First-principles data

crystal & space group & functional & atomic volume [Å3/atom] \\
\hline
K$_{2}$Pb$_{2}$S$_{3}$ & C2/m, monoclinic & LC-ωPBE & 32.3 \\
CrZnAl$_{2}$ & I$\bar{4}$m2, tetragonal & optPBE-vdW & 13.9 \\
Sn3Si11 & R3m & r²SCAN & 23.0 \\
GdLaO2 & C2/m & optPBE-vdW & 16.2 \\